Simulation summary

crystal; symmetry; system; method; remark; result
GaP; -; defect pair of substitutional Mg on the Ga site and the Ga vacancy; r²SCAN; Mg_Ga–v_Ga can rearrange into a lower defect; "(−3/−2) charge transition level above the VBM 1.00 eV; (−4/−3) charge transition level above the VBM 1.46 eV"
CuGa2AsSe2; I-4m2, tetragonal; substitutional C on the As site, in the growth regime where the defect forms most readily; r2SCAN with HSE06 band edges; -; "formation energy (charge 0, Fermi level at VBM) 2.07 eV; formation energy (charge -1, Fermi level at VBM) 2.12 eV"
triclinic RuP4; -; substitutional Si on the P site, 2i, frac. coords. 0.21 0.7 0.88, growth conditions minimizing the defect's E_form; r2SCAN with HSE06 band edges; -; formation energy (EF = Eg/2) 0.79 eV
Ir0.746Al0.254; Fm-3m, cubic; statistically disordered mixed crystal; r²SCAN; -; "mixing enthalpy ΔH_mix -364.0 meV atom⁻¹; solid-solution interaction parameter W -1.921 eV per shared site; density ρ 17.67 g cm⁻³; relative excess volume V^E/V_Vegard -3.4 %"
BiAlS3; Ama2, orthorhombic; -; r2SCAN+rVV10; -; "monolayer IP 6.50 eV; monolayer EA 3.96 eV; monolayer thickness t (top to bottom atomic plane) 7.67 Å; center-to-center distance between adjacent layers in the bulk 10.66 Å; minimum interlayer atom–atom distance 3.60 Å"
HP2-SiS2; P21/c; (111) surface, ending in S over Si and 4 S, from the bulk band edges; r²SCAN; -; conduction band minimum below the vacuum level 3.8 eV
Zr2Te; Pnma; (100) surface, ending in Te over Zr and Zr; r²SCAN; -; out-of-plane displacement of outer tellurium atoms (positive away from the slab centre) 0.04 Å
Ag2BeGeSe4; I-4; Se on Ge's site; r2SCAN with HSE06 band edges; further charges may be stable; "number of unpaired electrons in the 0 charge state 0.00; number of unpaired electrons in the -1 charge state 1; number of unpaired electrons in the -2 charge state 0.00"
Mg3ZnO4; Pmmm, orthorhombic; (001) face, half a layer of ZnO termination above MgO, from the bulk band edges; HSE; -; ionization potential (IP) 6.4 eV
monoclinic HfO2; P21/c, monoclinic; defect pair of substitutional Si on the Hf site and F in an interstitial position; HSE; "Si_Hf–F_i(+2) can rearrange into a lower defect; Si_Hf–F_i can rearrange into a lower defect; the host may rearrange around Si_Hf–F_i(+2); F_i(+1) can rearrange into a lower defect; F_i can rearrange into a lower defect"; binding energy for Fermi level at the host's own trapped hole's level (energy cost of separating the pair) 0.32 eV
Cs3(HSeO4)(SeO4); P21/m, monoclinic; (001) face, O termination above Cs, from the bulk band edges; r²SCAN; -; conduction band minimum below the vacuum level 1.7 eV
BN; F-43m; Si on B's site next to Si on B's site; HSE; -; "(+1/+2) charge transition level above the VBM 4.04 eV; (+1/+2) charge transition level below the CBM 1.76 eV; (0/+1) charge transition level above the VBM 4.36 eV; (0/+1) charge transition level below the CBM 1.44 eV"